First-principles data

[DFT (r2SCAN)] monoclinic BiSc3SeO5 (space group P21/m): reciprocal of the direction-averaged inverse hole effective mass = 0.566 m0
[DFT (r2SCAN)] orthorhombic HgGeSe (space group Pmn21) (remark: doubtful: it relaxed to a cell whose proportions differ from the given one's by over 8%): reciprocal of the direction-averaged inverse hole effective mass = 0.542 m0
[rVV10] triclinic C4Cl4S3 (space group P-1), at 3 GPa: reciprocal of the direction-averaged inverse hole effective mass = 3.244 m0
[DFT-LDA] monoclinic C3H3BrN2O3 (space group P21/m): reciprocal of the direction-averaged inverse hole effective mass = 2.339 m0
[TM] rhombohedral Ti3Y4O12 (space group R-3): reciprocal of the direction-averaged inverse hole effective mass = 1.017 m0
[LMBJ] monoclinic Na2BaGeSSe3 (space group Cm), +1% biaxial strain in the (001) plane: reciprocal of the direction-averaged inverse hole effective mass = 1.339 m0
[DFT (PBEsol)] rhombohedral La2OSeF2 (space group R-3m), at 8 GPa: reciprocal of the direction-averaged inverse hole effective mass = 1.188 m0
[rev-vdW-DF2] In2Ga2SSe5 (space group Cm) (remark: doubtful: the gap is so narrow that the bands may be inverted): reciprocal of the direction-averaged inverse hole effective mass = 0.520 m0
[DFT (PBEsol)] rhombohedral AlIn2Sc2N5 (space group R3m), at 20 GPa (remark: doubtful): reciprocal of the direction-averaged inverse hole effective mass = 0.540 m0
[DFT (r2SCAN)] Al5InSb2As4 (space group P3m1): reciprocal of the direction-averaged inverse hole effective mass = 0.225 m0, median of the optical transition energies = 4.334 eV
[DFT (PBEsol)] Zn4SeTe2S (space group Cm): reciprocal of the direction-averaged inverse hole effective mass = 0.250 m0
[DFT (r2SCAN)] rhombohedral GaAgS2 (space group R-3m), +1.5% shear strain between [11-20] and [1-100] (remark: doubtful): reciprocal of the direction-averaged inverse hole effective mass = 0.580 m0
[revTPSS] monoclinic Bi2PbTe2Se2 (space group P2/m), -3% uniaxial strain along [100] (remark: doubtful: the gap is so narrow that the bands may be inverted): reciprocal of the direction-averaged inverse hole effective mass = 0.205 m0
[DFT (r2SCAN)] InAl2AsSb2 (space group Cm) (remark: doubtful): reciprocal of the direction-averaged inverse hole effective mass = 0.173 m0
[DFT (PBEsol)] orthorhombic SiO2 (space group P212121), -1% biaxial strain in the (010) plane: reciprocal of the direction-averaged inverse hole effective mass = 1.847 m0, total energy per atom referenced to zero strain = 0.711 meV/atom, average in-plane normal stress (+ tensile, − compressive) = -0.362 GPa
[r2SCAN+D3(BJ)] rhombohedral CO14 (space group R-3m) (remark: doubtful): reciprocal of the direction-averaged inverse hole effective mass = 7.713 m0
[DFT (PBEsol)] AgBC4PN3 (space group R3m), -1.2% uniaxial strain along [11-20] (remark: doubtful): reciprocal of the direction-averaged inverse hole effective mass = 2.086 m0
[DFT (r2SCAN)] Al8PAs5Sb2 (space group R3m), -0.5% biaxial strain in the (11-20) plane: reciprocal of the direction-averaged inverse hole effective mass = 0.297 m0, total energy per atom referenced to zero strain = 0.582 meV/atom, average in-plane normal stress (+ tensile, − compressive) = -0.767 GPa
[DFT (r2SCAN)] Mg6S5Se (space group C2/m): reciprocal of the direction-averaged inverse hole effective mass = 0.510 m0, shear modulus (VRH average) = 55.79 GPa, isotropic Young's modulus in the Voigt–Reuss–Hill (VRH) scheme = 135.2 GPa, Poisson's ratio ν_H in the Hill approximation = 0.212, longitudinal sound speed in the polycrystalline material = 7.175 km/s
[DFT-LDA] Li8TeSe3O16 (space group P2) (remark: doubtful): reciprocal of the direction-averaged inverse hole effective mass = 3.143 m0
[DFT (PBEsol)] BaSrHfS4 (space group Cmmm), +1% biaxial strain in the (001) plane (remark: doubtful): reciprocal of the direction-averaged inverse hole effective mass = 0.841 m0
[DFT (r2SCAN)] 21H-SiC (space group P3m1), +2% biaxial strain in the (0001) plane: reciprocal of the direction-averaged inverse hole effective mass = 0.551 m0, total energy per atom referenced to zero strain = 15.33 meV/atom, average in-plane normal stress (+ tensile, − compressive) = 11.42 GPa; vs observed: unstrained SiC (alpha, wurtzite, P63mc): hole mass = 1 m_e (300 K)
[DFT (r2SCAN)] rhombohedral ZnGaInO4 (space group R3m), +0.5% biaxial strain in the (10-10) plane (remark: doubtful): reciprocal of the direction-averaged inverse hole effective mass = 1.252 m0
[DFT (r2SCAN)] Cu2ZnGa2S5 (space group Cm), -1.2% biaxial strain in the (010) plane: reciprocal of the direction-averaged inverse hole effective mass = 0.727 m0, total energy per atom referenced to zero strain = 2.833 meV/atom, average in-plane normal stress (+ tensile, − compressive) = -1.761 GPa
[r2SCAN+D3(BJ)] monoclinic Al2TeS4 (space group C2/m): reciprocal of the direction-averaged inverse hole effective mass = 0.922 m0
[TM] rhombohedral TlSbF6 (space group R-3), on the lattice of TlUF6: reciprocal of the direction-averaged inverse hole effective mass = 3.637 m0
[AM05] Pb4Zr3TiO12 (space group P4/mmm), at 2 GPa (remark: doubtful): reciprocal of the direction-averaged inverse hole effective mass = 0.475 m0
[DFT (PBEsol)] PbReF6 (space group R-3) (remark: doubtful): reciprocal of the direction-averaged inverse hole effective mass = 2.791 m0
[revTPSS] Ba2AgSbO6 (space group I4/m), +1.2% uniaxial strain along [001] (remark: doubtful): reciprocal of the direction-averaged inverse hole effective mass = 2.046 m0
[DFT (PBEsol)] tetragonal Rb2HCl (space group P4/mmm): reciprocal of the direction-averaged inverse hole effective mass = 1.394 m0, shear modulus (VRH average) = 8.53 GPa, isotropic Young's modulus in the Voigt–Reuss–Hill (VRH) scheme = 21.52 GPa, elastic constant C11 = 25.81 GPa, elastic constant C12 = 14.28 GPa
[DFT (r2SCAN)] tetragonal MgLi2SiS4 (space group I-4), +2% biaxial strain in the (001) plane (remark: doubtful): reciprocal of the direction-averaged inverse hole effective mass = 1.286 m0
[DFT (PBEsol)] orthorhombic Lu2Ba2O5 (space group Ima2), -0.75% biaxial strain in the (100) plane (remark: doubtful): reciprocal of the direction-averaged inverse hole effective mass = 0.854 m0